DFT-PBEsol predicts that CoAg$_2$Cu [Pmm2, no. 25] (at a pressure of 12 GPa) has a theoretical E$_g$ of 0.0 eV.

MACE-MPA-0 (machine-learned potential) gives RbCaInP$_2$ [P$\bar{4}$m2, no. 115] (biaxially strained by +2.4% in the (001) plane, cell otherwise fixed) a lowest ω$_{opt}$(Γ) (< 0 if imaginary) of 37.53 cm^-1.

PBE+D3 predicts that Al2NP [R3m] has an E$_{form}$ of -0.8 eV/atom.

DFT-PBE gives HfZrO$_4$ (HZO) [P$\bar{4}$m2, no. 115] ((110) biaxial strain, ε = +1.6%) an E$_{strain}$ of 6.098 meV/atom and an average of the two in-plane principal stresses (tension taken as positive) of 5.374 GPa.

GLLB-SC gives InGa$_3$P$_2$As$_2$ [Pmm2, no. 25] ((001) biaxial strain, ε = +1%) a conduction-band effective mass of 0.07 mₑ.

DFT-PBE gives Sc2Os3Co2C4 [Pbam] a net magnetization of 0.0 μ_B/atom.

PET-OMat-S (machine-learned potential) predicts that Fe2PtPdNi4 [Pmmm] has a G$_H$ of 82.84 GPa, a VRH Young's modulus of 211.9 GPa, a Poisson's ratio (Voigt–Reuss–Hill average) of 0.279, a polycrystalline longitudinal sound velocity of 4.981 km/s, a polycrystalline transverse sound velocity of 2.757 km/s and an elastic Debye temperature θ$_D$ of 395.7 K.

PBE+D3(BJ) predicts that Mo2V2S7Te [P3m1] (+1% biaxial strain in the (0001) plane) has an electronic density of states near the Fermi level (within about 0.4 eV) of 0.360 states/eV per atom, a spin polarization around the Fermi energy of -26.35 %, a max. atomic spin moment m$_s$ of 0.767 Bohr magnetons, an E$_{strain}$ of 2.347 meV/atom and an average of the two in-plane principal stresses (tension taken as positive) of 2.228 GPa.